{"compound": "CoSi2P4", "space_group": "No. 5", "method": "DFT-r2SCAN", "net magnetic moment [μB per atom]": 0.00}